Er2Zr2O7 in C2/m, #12 by DFT-PBEsol -> mean interatomic distance between erbium and its 6 nearest neighbouring atoms 2.263 Å